Computed values

* InAl<sub>3</sub>S<sub>2</sub>Se<sub>4</sub> [P1]: HSE06 (remark: doubtful: it includes the strain energy of another functional's geometry) E<sub>mix</sub> (ref. Al<sub>2</sub>SSe<sub>2</sub> and In<sub>2</sub>SSe<sub>2</sub>, both Cc) 1.543 meV per atom